DFT results

InIr2Ti (space group I4/mmm) by PET-OMAD-S (machine-learned potential) → volume per atom 15.4 Å³/atom
Zn4SSe2Te (space group I-42m), uniaxial strain ε = -3% along [001] by HSE → volume per atom 23.4 Å³/atom
ZrCo2P2 (space group P-3m1), at 4.5 GPa by r2SCAN+rVV10 → volume per atom 13.5 Å³/atom
InSbO3 (space group R3m), at 4.5 gigapascals by r2SCAN+rVV10 → volume per atom 14.8 Å³/atom